Simulation summary

Crystal	Case	Theory	Remark	Smallest-magnitude principal component of the ⁷Li HFC tensor [MHz]	Intermediate-magnitude principal value of the ⁷Li hyperfine tensor [MHz]	Largest-magnitude principal component of the ⁷Li HFC tensor [MHz]
baddeleyite-type hafnia	defect pair of an Y substitutional on Hf and a Li interstitial, charge +1, spin 1/2, about C1 symmetry, nucleus: Li with 5 O at 1.80 to 2.19 Å and 3 Hf at 2.43 to 2.81 Å, part of the defect, 5.15 Å from the atom with the most spin	HSE06	a lower, rearranged state exists	-0.21	-0.25	0.39